Within DFT-PBE, AgAlTe₂ (I4̄2d) is found to have an elastic constant C33 of 64.29 GPa, an elastic constant C44 of 24.21 GPa, a Voigt-Reuss-Hill Poisson ratio ν_VRH of 0.346, a polycrystalline longitudinal sound velocity of 3.811 km s⁻¹, a transverse elastic wave velocity in the polycrystal of 1.847 km s⁻¹ and a θD from elastic constants of 195.7 K.
Within DFT-PBEsol, rutile NbO₂ is found to have an elastic constant C33 of 366.5 GPa and an elastic constant C44 of 92.19 GPa.
Sn2GeSeTe2 (P3m1) was studied in DFT-PBE, where its elastic constant C33 equals 32.03 GPa, its elastic constant C44 equals 19.43 GPa, its Voigt-Reuss-Hill Poisson ratio ν_VRH equals 0.245, its polycrystalline longitudinal sound velocity equals 3.076 km s⁻¹, its transverse elastic wave velocity in the polycrystal equals 1.787 km s⁻¹ and its θD from elastic constants equals 189.0 K.
Within DFT-PBE, Na₂Se (P6₃/mmc) is found to have an elastic constant C33 of 26.58 GPa and an elastic constant C44 of 14.59 GPa.